TiO2-II (space group Pbcn), (111) surface, on: cation
functional: r2SCAN
NH3 adsorption energy at a metal or metalloid cation site: -1.38 eV

brownmillerite Sr2Fe2O5 (space group #46)
functional: r2SCAN
highest magnetic moment on any atom: 3.76 μB
magnetization: 0.00 T
ferromagnetic stabilization energy relative to the lowest competing magnetic order: -300 meV per magnetic atom
experiment: Sr2Fe2O5 (Pnma): ordered moment 4.5 μB (for Fe, 77 K)

CaTm2Ru2 (space group #139)
functional: r2SCAN
mean atomic volume: 21.6 Å³/atom

CuAlP4 (space group #14)
functional: r2SCAN
B0: 87 GPa

Li2ZrSnS4 (010) surface (space group #13)
functional: r²SCAN+D3
γ_surf: 0.42 J/m^2

BeAl2Si2O8 (space group #142)
functional: r2SCAN
theoretical VBM–CBM gap: 6.60 eV

LaCuO3 (space group Pm-3m)
functional: HSE06
theoretical VBM–CBM gap: 1.56 eV

GeSi (space group R-3m)
functional: r2SCAN
B0: 84 GPa

YTiNb2S6 (11-20) surface (space group #182)
functional: r2SCAN
γ_surf: 0.95 J/m^2

Li2Sc2Hf3N6 (space group #166)
functional: r2SCAN
net magnetic moment μ: 0.00 μ_B/atom

HgMnTe3O12 (space group P2/c), (001) surface, on: cation
functional: r²SCAN+U
H2O adsorption energy at a metal or metalloid cation site: -1.26 eV
NH3 adsorption energy at a metal or metalloid cation site: -1.91 eV
H2O adsorption energy minus NH3 adsorption energy on a metal/metalloid cation: 0.64 eV

Zn2MnTe3 (space group #36)
functional: r2SCAN
highest magnetic moment on any atom: 4.37 μB
magnetization: 0.00 T
ferromagnetic stabilization energy relative to the lowest competing magnetic order: -30 meV per magnetic atom

NaAlSiO4 (space group #82)
functional: HSE06
theoretical VBM–CBM gap: 6.77 eV

Sr2BiAlS5 (210) surface (space group #62)
functional: r²SCAN+rVV10
γ_surf: 0.49 J/m^2

RuPt (0001) surface (space group #166)
functional: r2SCAN
work function φ: 5.44 eV

ZrInB (space group #166), nonmagnetic calculation
functional: r2SCAN
heat of formation: -0.65 eV/atom

CsAgHfS3 (space group Cmcm)
functional: HSE06
mean atomic volume: 25.6 Å³/atom

MgZn3Se4 (space group I-42m)
functional: r²SCAN+rVV10
density: 4.78 g/cc
E_hull (compound itself excluded from the hull): 17 meV atom⁻¹
E_coh: 3.18 eV/atom

Sr5Si2N6 (space group #12)
functional: r2SCAN
net magnetic moment μ: 0.00 μ_B/atom

Gd3SiON3H2 (space group #36)
functional: r2SCAN
heat of formation: -1.57 eV/atom

K2ZnH2Te (space group #59), neutral Zn-site vacancy
functional: r²SCAN+rVV10
M_tot(with vacancy) − M_tot(pristine): 0.00 μB

WOs5Al7 (space group I4mm)
functional: r2SCAN
plasma frequency for light polarized along a: 4.51 eV
plasma frequency along the b axis: 4.51 eV
Drude plasma frequency for E ∥ c: 0.26 eV

Sc4Te3Se (201) surface (space group #65)
functional: r2SCAN
γ_surf: 0.44 J/m^2

(H3O)HgF3 (space group R-3)
functional: r²SCAN+rVV10
heat of formation: -1.44 eV/atom